We ran DFT (LDA) on tetragonal PbSn$_2$Y (P4/mmm) and found that its DOS near E$_F$ (about ±0.2 eV) is 0.528 states/eV per atom, its G$_{Hill}$ is 18.55 GPa, its modulus of elasticity (Hill average) is 50.90 GPa, its elastic tensor component C$_{11}$ is 76.39 GPa, its elastic tensor component C$_{12}$ is 61.52 GPa and its elastic tensor component C$_{13}$ is 59.81 GPa.
We ran DFT (LDA) on cubic VB (Fm$\bar{3}$m) and found that its DOS near E$_F$ (about ±0.2 eV) is 0.259 states/eV per atom, its average v$_F$ is 4.546 10⁵ m/s, its G$_{Hill}$ is 164.1 GPa, its modulus of elasticity (Hill average) is 407.4 GPa, its elastic tensor component C$_{11}$ is 623.5 GPa and its elastic tensor component C$_{12}$ is 82.50 GPa.
We ran rev-vdW-DF2 on tetragonal NbTiN$_2$ (P4/mmm) (+1% strain applied along the [001] axis) and found that its DOS near E$_F$ (about ±0.2 eV) is 0.455 states/eV per atom, its average v$_F$ is 8.038 10⁵ m/s, its strain energy per atom is 2.039 meV atom⁻¹ and its axial stress under uniaxial loading (tensile positive) is 6.024 GPa.
We ran RPBE on BaMn2SbBi (P3m1) (on the lattice of CaMn2SbBi) and found that its DOS near E$_F$ (about ±0.2 eV) is 0.460 states/eV per atom and its max. atomic spin moment m$_s$ is 3.267 Bohr magnetons.
We ran AM05 on monoclinic PdPt$_3$GeSi$_3$ (Pm) (ε$_{biax}$ = +1% in the (010) plane) and found that its DOS near E$_F$ (about ±0.2 eV) is 0.247 states/eV per atom, its strain energy per atom is 1.978 meV atom⁻¹ and its direction-averaged in-plane stress σ$_{ip}$ (positive for tension) is 2.183 GPa.
We ran DFT (LDA) on orthorhombic Sn (Imma) (ε$_{biax}$ = -4.5% in the (001) plane) and found that its DOS near E$_F$ (about ±0.2 eV) is 0.415 states/eV per atom and its average v$_F$ is 13.02 10⁵ m/s.
When rhombohedral TiBi$_2$ScO$_6$ (R3) (under biaxial strain of -4.5% in the (0001) plane, other dimensions fixed) is calculated with DFT-PBE, the DOS near E$_F$ (about ±0.2 eV) is 0.463 states/eV per atom, the strain energy per atom is 62.44 meV atom⁻¹ and the direction-averaged in-plane stress σ$_{ip}$ (positive for tension) is -17.84 GPa.
We ran DFT-PBEsol on B2 CuSc and found that its DOS near E$_F$ (about ±0.2 eV) is 0.670 states/eV per atom, its average v$_F$ is 4.944 10⁵ m/s, its G$_{Hill}$ is 43.62 GPa, its modulus of elasticity (Hill average) is 114.1 GPa, its elastic tensor component C$_{11}$ is 142.2 GPa and its elastic tensor component C$_{12}$ is 77.06 GPa.
We ran DFT-PBE on cubic InFeCo$_2$ (Fm$\bar{3}$m) (at the lattice parameters of Co$_2$FeAl) (remark: doubtful) and found that its DOS near E$_F$ (about ±0.2 eV) is 0.290 states/eV per atom and its spin polarisation near the Fermi level is 33.76 %.
We ran WC on orthorhombic AlW (Cmmm) and found that its DOS near E$_F$ (about ±0.2 eV) is 0.452 states/eV per atom and its average v$_F$ is 6.940 10⁵ m/s.
When VZn3 (Pm-3m) is calculated with DFT-PBE, the DOS near E$_F$ (about ±0.2 eV) is 0.510 states/eV per atom, the average v$_F$ is 3.547 10⁵ m/s, the free-carrier plasma energy averaged over all directions is 3.834 eV and the ρ$_{0λ}$ averaged over transport directions is 14.62 10⁻¹⁶ Ω m².
When MoRu (P4/mmm) is calculated with DFT-PBEsol, the DOS near E$_F$ (about ±0.2 eV) is 1.056 states/eV per atom and the average v$_F$ is 6.045 10⁵ m/s.
We ran DFT-PBE on rhombohedral AgCoMo$_3$Nb$_3$ (R3) (ε$_{biax}$ = -0.75% in the (0001) plane) and found that its DOS near E$_F$ (about ±0.2 eV) is 1.135 states/eV per atom, its spin polarisation near the Fermi level is 10.27 %, its max. atomic spin moment m$_s$ is 0.959 Bohr magnetons, its strain energy per atom is 1.526 meV atom⁻¹ and its direction-averaged in-plane stress σ$_{ip}$ (positive for tension) is -1.848 GPa.
When SrRuO3 (I4/mcm) is calculated with DFT-PBE, the DOS near E$_F$ (about ±0.2 eV) is 0.495 states/eV per atom, the spin polarisation near the Fermi level is -19.83 % and the max. atomic spin moment m$_s$ is 0.862 Bohr magnetons. Experimentally, SrRuO3 (perovskite, Pnma) has an ordered moment of 1.4 μB (for Ru, neutron diffraction).
We ran r2SCAN+rVV10 on orthorhombic Sn$_3$CdO$_4$ (Pmm2) (under 4.5 GPa pressure) (remark: doubtful) and found that its DOS near E$_F$ (about ±0.2 eV) is 0.090 states/eV per atom.
We ran DFT-PBE on Cr3Si (Fm-3m) (+2% biaxial strain in the (110) plane) (remark: doubtful) and found that its DOS near E$_F$ (about ±0.2 eV) is 0.701 states/eV per atom, its average v$_F$ is 2.364 10⁵ m/s, its spin polarisation near the Fermi level is -51.61 %, its max. atomic spin moment m$_s$ is 1.512 Bohr magnetons, its strain energy per atom is 9.032 meV atom⁻¹ and its direction-averaged in-plane stress σ$_{ip}$ (positive for tension) is 6.132 GPa.
We ran rev-vdW-DF2 on hexagonal ReTiS$_4$ (P$\bar{6}$m2) (under 6 GPa pressure) and found that its DOS near E$_F$ (about ±0.2 eV) is 0.762 states/eV per atom.
We ran AM05 on orthorhombic Sn$_2$Fe$_3$Mo$_3$ (Amm2) and found that its DOS near E$_F$ (about ±0.2 eV) is 0.664 states/eV per atom, its spin polarisation near the Fermi level is -2.02 % and its max. atomic spin moment m$_s$ is 2.286 Bohr magnetons.
When rhombohedral MoTi$_2$ZrN$_4$ (R3m) is calculated with PW91, the DOS near E$_F$ (about ±0.2 eV) is 0.465 states/eV per atom.
When tetragonal Ni$_3$Pt$_3$Fe$_2$ (P$\bar{4}$m2) (ε$_{biax}$ = -3% in the (001) plane) is calculated with LDA (VWN), the DOS near E$_F$ (about ±0.2 eV) is 0.990 states/eV per atom, the spin polarisation near the Fermi level is -49.73 % and the max. atomic spin moment m$_s$ is 2.900 Bohr magnetons.
We ran SCAN on tetragonal ordered Ti$_{0.5}$Zr$_{0.5}$C (P4/mmm) and found that its DOS near E$_F$ (about ±0.2 eV) is 0.132 states/eV per atom.
When Na6CS (P-6m2) is calculated with DFT-r2SCAN, the DOS near E$_F$ (about ±0.2 eV) is 0.177 states/eV per atom.
When monoclinic Sn$_3$Ge$_2$Si (Cm) is calculated with DFT-PBEsol, the DOS near E$_F$ (about ±0.2 eV) is 0.064 states/eV per atom.
We ran revTPSS on monoclinic Zn$_4$ZrSrSb$_4$ (P2/m) and found that its DOS near E$_F$ (about ±0.2 eV) is 0.444 states/eV per atom.